| Compound | Symmetry | Functional | Result |
|---|---|---|---|
| monoclinic KCr₂O₄ | #10 | r2SCAN+U | resistivity times mean free path along worst axis 731 ×10⁻¹⁶ Ω m²; spin polarisation of current 100 % |
| FePd4Cu5 | P4/mmm | r²SCAN | interband ε2 (3 eV) 10; interband ε2 (5 eV) 5.1 |